Within r2SCAN+rVV10, a surface O atom (bonded to 2 In, and to Hf of the adsorbate; 0.3 Å above the adsorbate-free surface's top heavy atom) beside the adsorbed product of the step HfCl4 → HfCl3* + Cl* on bare (111) surface of cubic bixbyite In$_{2}$O$_{3}$ (areal coverage of 0.56 per square nanometer) (remark: the product may have lower forms) is found to have an O-In bond length (min) of 2.23 Å, a maximum bond distance r$_{max}$(O–In) of 2.25 Å and a length of the O-Hf bond to the adsorbed species of 1.98 Å.